Computed values

1. Cl diffusion along the Σ17 (410)[001] symmetric tilt grain boundary in fcc Cu: RPBE (remark: the same calculation in r2SCAN missed its lab check) Cl–V pair migration energy along [001] (Cu sites) 1.09 eV, Cl–V pair migration energy along [1-40] (Cu sites) 1.56 eV, Em(Cl_i) along [1-40], interstitial or interstitialcy 1.13 eV